According to PET-MAD-S 1.6 (machine-learned potential), HfSnSe₂Te₂ [C2/m] (remark: doubtful: it relaxed to a cell whose proportions differ from the given one's by over 8%) has a formation energy of -0.76 eV atom⁻¹.
According to GGA-PBEsol, the Co-Ir-Al compound Co₂IrAl₃ [P4/mmm] has a bulk modulus of 210 GPa.